Simulation summary

Task: estimate the r2SCAN+rVV10 result for YOF(0001) grown on Nb(100) (remark: an idealized interface; this method failed its lab check).
Answer: inverse interface capacitance (electronic and ionic response) -0.4 m²/F and added EOT (electronic + ionic response) -0.1 Å

Task: estimate the r2SCAN+rVV10 result for triclinic HfZrO4(001) grown on Ta(100) (remark: an idealized interface; this method failed its lab check).
Answer: inverse interface capacitance (electronic and ionic response) -0.9 m²/F and added EOT (electronic + ionic response) -0.3 Å

Q: What does r2SCAN+rVV10 give for LaOF(100) grown on NiAl(110) (remark: an idealized interface; this method failed its lab check)?
A: The inverse interface capacitance (electronic and ionic response) is 1.1 m²/F and the added EOT (electronic + ionic response) is 0.4 Å.

Q: What does r2SCAN+rVV10 give for BaF2(111) grown on Nb(110) (remark: an idealized interface; this method failed its lab check)?
A: The inverse interface capacitance (electronic and ionic response) is -1.4 m²/F and the added EOT (electronic + ionic response) is -0.5 Å.

Q: What does r2SCAN+rVV10 give for ferroelectric orthorhombic HfO2(110) grown on Au(110) (remark: an idealized interface; this method failed its lab check)?
A: The inverse interface capacitance (electronic and ionic response) is 1.6 m²/F and the added EOT (electronic + ionic response) is 0.6 Å.

Task: estimate the r2SCAN+rVV10 result for La2SiO5(100) grown on Ta(100) (remark: carriers leaked into the film; an idealized interface; this method failed its lab check).
Answer: inverse interface capacitance (electronic and ionic response) -1.3 m²/F and added EOT (electronic + ionic response) -0.5 Å

Task: estimate the r2SCAN+rVV10 result for LaLuO3(111) grown on Mo2N(101), which rearranged (remark: it rests on a soft mode; an idealized interface; this method failed its lab check).
Answer: inverse interface capacitance (electronic and ionic response) 1.3 m²/F and added EOT (electronic + ionic response) 0.4 Å

Task: estimate the r2SCAN+rVV10 result for monoclinic HfZrO4(10-2) grown on Mo2N(101), which rearranged (remark: an idealized interface; this method failed its lab check).
Answer: inverse interface capacitance (electronic and ionic response) 0.0 m²/F and added EOT (electronic + ionic response) 0.0 Å

Task: estimate the r2SCAN+rVV10 result for YOF(0001) grown on hexagonal Co(0001) (remark: an idealized interface; this method failed its lab check).
Answer: inverse interface capacitance (electronic and ionic response) -0.6 m²/F and added EOT (electronic + ionic response) -0.2 Å

Task: estimate the r2SCAN+rVV10 result for MgF2(100) grown on RuO2(100) (remark: an idealized interface; this method failed its lab check).
Answer: inverse interface capacitance (electronic and ionic response) 2.3 m²/F and added EOT (electronic + ionic response) 0.8 Å

Q: What does r2SCAN+rVV10 give for Fm-3m ZrO2(110), distorted by relaxation, on Fm-3m TiN(100) (remark: it rests on a soft mode; an idealized interface; this method failed its lab check)?
A: The inverse interface capacitance (electronic and ionic response) is 1.3 m²/F and the added EOT (electronic + ionic response) is 0.5 Å.

Task: estimate the r2SCAN+rVV10 result for BaF2(111) grown on NiSi2(111) (remark: an idealized interface; this method failed its lab check).
Answer: inverse interface capacitance (electronic and ionic response) -0.4 m²/F and added EOT (electronic + ionic response) -0.1 Å

Task: estimate the r2SCAN+rVV10 result for Pmc21 AlGaN2(100) on Fm-3m Cu(110) (remark: an idealized interface; this method failed its lab check).
Answer: inverse interface capacitance (electronic and ionic response) -1.5 m²/F and added EOT (electronic + ionic response) -0.5 Å

Task: estimate the r2SCAN+rVV10 result for SrF2(111) grown on 1L MoS2 (remark: an idealized interface; this method failed its lab check).
Answer: inverse interface capacitance (electronic and ionic response) 6.3 m²/F and added EOT (electronic + ionic response) 2.2 Å

Task: estimate the r2SCAN+rVV10 result for BaF2(111) grown on α-W(111) (remark: an idealized interface; this method failed its lab check).
Answer: inverse interface capacitance (electronic and ionic response) 0.1 m²/F and added EOT (electronic + ionic response) 0.0 Å

Task: estimate the r2SCAN+rVV10 result for P41212 SiO2(001) on Fm-3m TiN(100) (remark: an idealized interface; this method failed its lab check).
Answer: inverse interface capacitance (electronic and ionic response) 0.4 m²/F and added EOT (electronic + ionic response) 0.1 Å